DFT results

Crystal; Case; Theory; Remark; Result
adsorbate-free β-Si₃N₄(0001) surface; "band of the rock of CH3 bonded to N (mixed with the N-C stretch of CH2 bonded to C and N; N-C stretch of CH3 bonded to N; the 2nd highest in wavenumber of 3 such; 6 modes per cell) at the reacting site after the step Hf(NEtMe)4 → Hf(NEtMe)3* + NEtMe*, 1.5 nm² supercell"; PBEsol; "not checked against measurements; the product may have lower forms; rough, from few k-points"; in-plane infrared intensity I_x + I_y per cell 180 km/mol
α-cristobalite SiO2(101) with 4.9 single silanols per nm²; band of the symmetric C-H stretch of CH3 bonded to Si (3 modes per cell) at the reacting site after the step O-H* + SiMe3(NMe2) → O-SiMe3* + HNMe2, 1.6 nm² cell; r2SCAN+rVV10; "not checked against measurements; the product may have lower forms"; IR intensity per cell with the field normal to the surface 1.4 km/mol
uncovered (110) face of molybdenum; band of the antisymmetric deformation of CH3 bonded to Ga (2 modes per cell) at the reacting site after the step GaMe3 → GaMe2* + Me*, 1.1 nm² supercell; rev-vdW-DF2; "not checked against measurements; the product may have lower forms"; IR intensity per cell with the field normal to the surface 0.1 km/mol
bare Ru(0001); band of the rock of CH3 bonded to C (2 modes per cell) at the reacting site before the step Et* → CH2=CH2* + H* (earlier: Et is adsorbed alone), 1.0 nm² cell; PBEsol; not checked against measurements; IR intensity per cell with the field normal to the surface 0.1 km/mol
hydroxylated monoclinic HfO2(-111), with 2.3 terminal OH and 2.3 bridging OH per nm²; "band of the antisymmetric C-H stretch of CH2 bonded to Al and C (mixed with the antisymmetric C-H stretch of CH3 bonded to C; one mode per cell) at the reacting site after the step O-H* + AlEt3 → O-AlEt2* + C2H6, 1.3 nm² cell"; rev-vdW-DF2; "not checked against measurements; the product may have lower forms"; IR intensity per cell with the field normal to the surface 0.0 km/mol
OH-terminated amorphous InGaZnO₄ (6.9 OH nm⁻²); "band of the O-H stretch of hydrogen-bonded OH bonded to two Zn (the lower in wavenumber of 2 such; one mode per cell) at the reacting site after the step O-MoO2Cl* + H2O → O-MoO2(OH)* + HCl (earlier: MoO2Cl2 binds at O-H and loses Cl as HCl), 1.2 nm² supercell"; PBEsol; "not checked against measurements; one small patch, and a learned potential made the glass; the product may have lower forms; rough, from few k-points"; in-plane infrared intensity I_x + I_y per cell 1200 km/mol
Si(100)-(2×1) surface made up of H–Si–Si–OH dimers with all OH groups on one side of the row; "band of the symmetric Si-C stretch of CH3 bonded to Si (mixed with the symmetric Si-O stretch of O bonded to two Si; one mode per cell) at the reacting site after the step O-H* + SiMe3(NMe2) → O-SiMe3* + HNMe2, 1.2 nm² supercell"; r2SCAN+rVV10; "not checked against measurements; the product may have lower forms"; IR intensity per cell with the field normal to the surface 0.7 km/mol
Ge(100)-(2×1), with one OH and one H on each dimer, and every OH on the same side of the row; "band of the bend of OH bonded to Ge and Hf (the lower in wavenumber of 2 such; one mode per cell) at the reacting site after the step O-H* + HfCl4 → O-HfCl3* + HCl, 1.3 nm² cell"; rev-vdW-DF2; "not checked against measurements; the product may have lower forms"; IR intensity per cell with the field normal to the surface 0.7 km/mol
Ir(111) + 1/4 ML O (fcc hollows, 2×2); "band of the skeletal bend at CH bonded to two C and Ir (the 4th highest in wavenumber of 4 such; 2 modes per cell) at the reacting site after the step RuCp2 → Ru(C5H5)* + C5H5*, 1.0 nm² supercell"; rev-vdW-DF2; "not checked against measurements; the product may have lower forms"; IR intensity per cell with the field normal to the surface 0.0 km/mol
clean Si₀.₂₅Ge₀.₇₅(001)-2×1 slab; "band of the wag of SiH2 bonded to C and Si (mixed with the rock of CH3 bonded to Si; Si-C stretch of CH3 bonded to Si; one mode per cell) at the reacting site after the step SiH3CH3(g) → SiH2CH3* + H* (at the two atoms of one dimer (bare Si and bare Si)), 2.5 nm² supercell"; rev-vdW-DF2; "not checked against measurements; the product may have lower forms"; IR intensity per cell with the field normal to the surface 6.5 km/mol